First-principles data

- amorphous InGaZnO4 quenched at 3 K/ps, Ga atom (bonded to 4 O; 3.46 Å from the defect) at an O vacancy (charge +2; the missing O was bonded to 2 In and 1 Zn; nearest metals In at 2.2 Å, Zn at 2.5 Å, Ga at 2.9 Å, In at 3.4 Å and Zn at 3.5 Å): LAK on r²SCAN geometries (remark: such values missed their lab check; a learned potential made the glass) quadrupole coupling C_Q of ⁷¹Ga -17.4 MHz